Computed values

Calculations on In0.1875Al0.0625Ga0.75N/In0.25Al0.1875Ga0.5625N on In0.375Ga0.625N(10−10) with HSE06 with spin–orbit coupling (remark: this method failed a lab check: barrier for holes) yield a valence band discontinuity ΔEv (positive if higher in In0.1875Al0.0625Ga0.75N) of 0.0562 eV. With HSE06 with spin–orbit coupling, we obtain for GaN/AlxGa1−xN (x = 0.125) grown on AlN(0001) (remark: this method failed a lab check: barrier for holes) a valence band discontinuity ΔEv (positive if higher in GaN) of 0.114 eV. With a dielectric-dependent hybrid with spin–orbit coupling, we obtain for SrTiO3/BaxCa1−xTiO3 (x = 0.5) grown on Ba0.5Ca0.5TiO3(001) a valence band discontinuity ΔEv (positive if higher in SrTiO3) of 0.0452 eV, a calculated band gap Eg of SrTiO3 of 3.45 eV and a calculated band gap Eg of Ba0.5Ca0.5TiO3 of 3.39 eV. Calculations on ZnO/Mg0.375Zn0.625O on GaN(10−10) with HSE06 with spin–orbit coupling (remark: this method failed a lab check: barrier for holes) yield a valence band discontinuity ΔEv (positive if higher in ZnO) of 0.374 eV. Calculations on Hg0.5Mg0.5Se0.9375Te0.0625/In0.375Al0.625As0.1875Sb0.8125 grown on InAs(110) with HSE06 with spin–orbit coupling yield a valence band discontinuity ΔEv (positive if higher in Hg0.5Mg0.5Se0.9375Te0.0625) of -1.07 eV, a calculated band gap Eg of Hg0.5Mg0.5Se0.9375Te0.0625 of 1.28 eV and a calculated band gap Eg of In0.375Al0.625As0.1875Sb0.8125 of 1.18 eV. Calculations on SrTiO3/CaHfO3 grown on AgNbO3(001) with a dielectric-dependent hybrid with spin–orbit coupling yield a valence band discontinuity ΔEv (positive if higher in SrTiO3) of 0.683 eV, a calculated band gap Eg of SrTiO3 of 3.44 eV and a calculated band gap Eg of CaHfO3 of 6.72 eV. Calculations on SrZrxSn1−xO3 (x = 0.25)/Ba0.5Ca0.5Hf0.75Ge0.25O3 grown on Ba0.5Ca0.5Hf0.75Ge0.25O3(001) with a dielectric-dependent hybrid with spin–orbit coupling yield a valence band discontinuity ΔEv (positive if higher in SrZr0.25Sn0.75O3) of -0.209 eV, a calculated band gap Eg of SrZr0.25Sn0.75O3 of 5.49 eV and a calculated band gap Eg of Ba0.5Ca0.5Hf0.75Ge0.25O3 of 6.20 eV. Calculations on AlxGa1−xN (x = 0.1875)/In0.125Al0.625Ga0.25N grown on Al0.1875Ga0.8125N(10−10) with HSE06 with spin–orbit coupling (remark: this method failed a lab check: barrier for holes) yield a valence band discontinuity ΔEv (positive if higher in Al0.1875Ga0.8125N) of 0.0987 eV. With HSE06 with spin–orbit coupling, we obtain for Al0.1875Ga0.8125N/In0.25Al0.75N on Al0.1875Ga0.8125N(10−10) (remark: this method failed a lab check: barrier for holes) a valence band discontinuity ΔEv (positive if higher in Al0.1875Ga0.8125N) of 0.193 eV. Calculations on In0.125Al0.8125Ga0.0625N/GaN grown on GaN(10−10) with HSE06 with spin–orbit coupling (remark: this method failed a lab check: barrier for holes) yield a valence band discontinuity ΔEv (positive if higher in In0.125Al0.8125Ga0.0625N) of -0.403 eV. With a dielectric-dependent hybrid with spin–orbit coupling, we obtain for β-Al0.75Ga1.25O3/β-Al1.25Ga0.75O3 on β-Al1.5Ga0.5O3(−201) (remark: this method failed a lab check: barrier for holes) a valence band discontinuity ΔEv (positive if higher in β-Al0.75Ga1.25O3) of 0.155 eV. Calculations on LaInxLu1−xO3 (x = 0.5)/BaxPb1−xZrO3 (x = 0.5) grown on LaSc0.75Lu0.25O3(001) with a dielectric-dependent hybrid with spin–orbit coupling yield a valence band discontinuity ΔEv (positive if higher in LaIn0.5Lu0.5O3) of -0.234 eV, a calculated band gap Eg of LaIn0.5Lu0.5O3 of 5.92 eV and a calculated band gap Eg of Ba0.5Pb0.5ZrO3 of 4.18 eV. Calculations on In0.3125Al0.6875As0.5P0.5/ZnS1−xTex (x = 0.4375) grown on Ge(110) with HSE06 with spin–orbit coupling yield a valence band discontinuity ΔEv (positive if higher in In0.3125Al0.6875As0.5P0.5) of 0.0688 eV, a calculated band gap Eg of In0.3125Al0.6875As0.5P0.5 of 1.91 eV and a calculated band gap Eg of ZnS0.5625Te0.4375 of 2.20 eV. Calculations on SrGeO3/SrTiO3 grown on SrTiO3(001) with a dielectric-dependent hybrid with spin–orbit coupling yield a valence band discontinuity ΔEv (positive if higher in SrGeO3) of -0.143 eV, a calculated band gap Eg of SrGeO3 of 2.21 eV and a calculated band gap Eg of SrTiO3 of 3.45 eV. With HSE06 with spin–orbit coupling, we obtain for InxAl1−xN (x = 0.1875)/InxGa1−xN (x = 0.125) grown on ZnO(10−10) (remark: this method failed a lab check: barrier for holes) a valence band discontinuity ΔEv (positive if higher in In0.1875Al0.8125N) of -0.280 eV. With HSE06 with spin–orbit coupling, we obtain for Ge/Al0.6875Ga0.3125P0.625Sb0.375 grown on Ge(110) a valence band discontinuity ΔEv (positive if higher in Ge) of 0.623 eV, a calculated band gap Eg of Ge of 0.716 eV and a calculated band gap Eg of Al0.6875Ga0.3125P0.625Sb0.375 of 1.33 eV. With HSE06 with spin–orbit coupling, we obtain for In0.1875Al0.6875Ga0.125N/InxGa1−xN (x = 0.125) grown on GaN(10−10) (remark: this method failed a lab check: barrier for holes) a valence band discontinuity ΔEv (positive if higher in In0.1875Al0.6875Ga0.125N) of -0.487 eV. Calculations on Al0.5625Ga0.4375As0.4375Sb0.5625/Hg0.25Mg0.75S0.875Te0.125 on InP(110) with HSE06 with spin–orbit coupling yield a valence band discontinuity ΔEv (positive if higher in Al0.5625Ga0.4375As0.4375Sb0.5625) of 1.44 eV, a calculated band gap Eg of Al0.5625Ga0.4375As0.4375Sb0.5625 of 1.41 eV and a calculated band gap Eg of Hg0.25Mg0.75S0.875Te0.125 of 2.18 eV. With a dielectric-dependent hybrid with spin–orbit coupling, we obtain for PbSnO3/SrxCa1−xSnO3 (x = 0.5) grown on Sr0.5Ca0.5SnO3(001) a valence band discontinuity ΔEv (positive if higher in PbSnO3) of 1.13 eV, a calculated band gap Eg of PbSnO3 of 3.18 eV and a calculated band gap Eg of Sr0.5Ca0.5SnO3 of 4.62 eV. With a dielectric-dependent hybrid with spin–orbit coupling, we obtain for SrZrO3/BiScO3 grown on LaInO3(001) a valence band discontinuity ΔEv (positive if higher in SrZrO3) of -1.07 eV, a calculated band gap Eg of SrZrO3 of 5.92 eV and a calculated band gap Eg of BiScO3 of 3.42 eV. With HSE06 with spin–orbit coupling, we obtain for AlxGa1−xN (x = 0.1875)/AlxGa1−xN (x = 0.6875) grown on Al0.1875Ga0.8125N(10−10) (remark: this method failed a lab check: barrier for holes) a valence band discontinuity ΔEv (positive if higher in Al0.1875Ga0.8125N) of 0.275 eV. With HSE06 with spin–orbit coupling, we obtain for InxAl1−xP (x = 0.5625)/Ge grown on MgS0.5625Se0.4375(110) a valence band discontinuity ΔEv (positive if higher in In0.5625Al0.4375P) of -1.31 eV, a calculated band gap Eg of In0.5625Al0.4375P of 2.17 eV and a calculated band gap Eg of Ge of 0.281 eV. Calculations on InxAl1−xN (x = 0.0625)/AlxGa1−xN (x = 0.5) grown on GaN(0001) with HSE06 with spin–orbit coupling (remark: this method failed a lab check: barrier for holes) yield a valence band discontinuity ΔEv (positive if higher in In0.0625Al0.9375N) of -0.207 eV. With a dielectric-dependent hybrid with spin–orbit coupling, we obtain for LaAlxSc1−xO3 (x = 0.75)/NaTaxSb1−xO3 (x = 0.5) grown on LaAl0.75Sc0.25O3(001) a valence band discontinuity ΔEv (positive if higher in LaAl0.75Sc0.25O3) of 0.640 eV, a calculated band gap Eg of LaAl0.75Sc0.25O3 of 5.93 eV and a calculated band gap Eg of NaTa0.5Sb0.5O3 of 5.51 eV.